Computed values

Task: estimate the r2SCAN meta-GGA result for beta-Zr2N2S.
Answer: slope of E_g(T) at 300 K from lattice expansion alone -0.01 meV/K, implicit (lattice dilation) part of the zero-point bandgap correction -2 meV and implicit (lattice dilation) shift of E_g at 300 K from its static-lattice value -3 meV

Q: What does r2SCAN meta-GGA give for wurtzite beryllium monoxide?
A: The fixed-lattice el-ph contribution to dE_g/dT at 300 K is -0.40 meV/K, the band gap ZPR at fixed lattice parameters is -762 meV and the fixed-lattice el-ph ΔE_g(300 K) including ZPR is -810 meV.